compound; space group; system; method; remark; result
Li2IrPd; No. 166; -; DFT-PBEsol; -; "ρph(300 K) along the most conductive axis 3.92 μΩ-cm; ratio of the resistivity along the least conductive direction to that along the most conductive 222.80; phonon contribution to the electrical resistivity at 77 K (Ziman formula) 0.97 μΩ-cm; temperature coefficient of the phonon-limited resistivity at 300 K 0.361 % per K; electron momentum relaxation time at 300 K (Drude model) 19.9 fs; ħω_p (PBEsol) 6.47 eV"
iron selenide; No. 129; -; DFT-r2SCAN; -; "largest local moment 3.07 Bohr magnetons; volume magnetization μ0M 0.00 T; energy gain of the FM state over the most stable alternative spin configuration -336 meV per magnetic atom"
ZnBe2I4Br2; No. 84; -; r2SCAN+rVV10; -; "density 4.32 g/cc; formation energy with respect to competing phases 8 meV atom⁻¹; crystal binding energy relative to isolated atoms 2.84 eV/atom"
LuInGa2O6; No. 73; -; r2SCAN, averaged at 300 K; -; direction-averaged hole mass 4.14 m_0
thallium bismuth telluride; No. 166; -; derived from perturbation theory for the dielectric response (r2SCAN); -; "maximum refractive index n over all polarization directions 4.92; average Bi BEC 6.94 e"
SnSbTe; No. 156; -; DFT-r2SCAN; -; V/N 30.1 Å³/atom
OsAsP; No. 31; -; DFT-r2SCAN; -; "high-frequency dielectric constant ε∞ 17.08; lowest zone-center optical phonon frequency 146 cm^-1; highest zone-centre vibrational frequency including the LO shift 488 cm^-1"
thallium aluminum molybdate; No. 164; -; DFT-PBEsol; -; V/N 16.4 Å³/atom
AgC2O2; No. 12; -; HSE06, on the structure from r2SCAN, of the electrons alone, at long wavelengths; -; "birefringence Δn calculated with HSE06 0.442; n_HSE06 1.958"
Sr2FeRuO4; I4/mmm; -; DFT-r2SCAN; -; average electron effective mass 0.48 m_0
Sb3AsO6; No. 166; -; r2SCAN+rVV10; -; "maximum Brillouin figure of merit n⁷p²/(ρv) 994.8 10⁻⁹ m² s/kg; pressure derivative of the average refractive index (dn/dP) 58.37 10⁻³ per GPa; stress-optical constant C_max 31.47 per TPa; highest AO figure of merit for longitudinal acoustic waves 114.7 10⁻¹⁵ s³/kg"
Sr2GaSiC6; No. 187; wavelength: 800, thickness: 10; PBEsol, for the best-conducting or the mean polarisation; -; first plasmon energy Ep (best-conducting or mean polarisation) 8.00 eV
Mo2SbS2; No. 11; -; r2SCAN+rVV10, from the Fermi surface; -; mean plasma frequency 2.68 eV
Hf3HgB4; No. 166; -; DFT-r2SCAN; -; r2SCAN resistivity of a square wire of width 8 nm at 300 K 32.6 μΩ-cm
elpasolite K2NaScF6; Fm-3m; -; r2SCAN+rVV10; without LO-TO splitting; highest-frequency Γ mode without LO–TO splitting 550 cm^-1
AlPN2; No. 4; -; DFT-r2SCAN; -; V/N 13.0 Å³/atom
In2S2Br; No. 12; -; optB86b-vdW; -; net magnetic moment μ 0.00 Bohr magnetons per atom
TlZnGaSe4; I-4; -; optB86b-vdW; -; V/N 26.4 Å³/atom
NaLiZnO2; C2/m; -; DFT-r2SCAN; -; ΔHf -1.70 eV/atom
CaB2O2S2; No. 148; -; DFT-r2SCAN; -; "density 2.15 g/cc; formation energy with respect to competing phases 32 meV atom⁻¹; crystal binding energy relative to isolated atoms 5.72 eV/atom"
TlInCl2; No. 166; -; r2SCAN+rVV10; -; "density 5.08 g/cc; formation energy with respect to competing phases 87 meV atom⁻¹; crystal binding energy relative to isolated atoms 2.95 eV/atom"
AuTh2ON; No. 119; -; DFT-r2SCAN; -; V/N 20.2 Å³/atom
titanium nitride fluoride; No. 74; -; DFT-HSE06; -; "theoretical minimum vertical gap between the valence and conduction bands 2.35 eV; density 3.56 g/cc; formation energy with respect to competing phases 194 meV atom⁻¹"
Sr2BiCoO6; No. 2; -; r2SCAN+U; -; theoretical minimum vertical gap between the valence and conduction bands 0.97 eV
ThZrN2; No. 166; -; r2SCAN+rVV10; -; V/N 14.2 Å³/atom
KAuCl3; No. 12; -; r2SCAN+rVV10; -; "density 4.18 g/cc; formation energy with respect to competing phases 10 meV atom⁻¹; crystal binding energy relative to isolated atoms 2.96 eV/atom"
NaMoNF4; No. 9; -; DFT-r2SCAN; -; net magnetic moment μ 0.00 Bohr magnetons per atom
LaBN; No. 63; -; DFT-r2SCAN; -; "formation energy with respect to competing phases 65 meV atom⁻¹; D(EF) 0.27 per eV per atom"
gallium fluoride; No. 227; -; DFT-r2SCAN; -; net magnetic moment μ 0.00 Bohr magnetons per atom
SrIn2P2; No. 166; -; r2SCAN, averaged at 300 K; -; direction-averaged hole mass 0.182 m_0
NaLi5Sn4; R3m; -; DFT-r2SCAN; -; "solar-weighted absorptance of a planar surface 50 %; quasi-static Q_LSPR (−ε1/ε2) at 555 nm 0.00; reflectivity at 555 nm 43 %; T_vis (daylight, 10 nm thick film) 28 %; 555 nm reflectivity contrast between light polarizations 18 points; principal plasma energy ratio ħω_p,mid/ħω_p,max 1"
germanium selenide; No. 166; -; r2SCAN+rVV10; -; net magnetic moment μ 0.00 Bohr magnetons per atom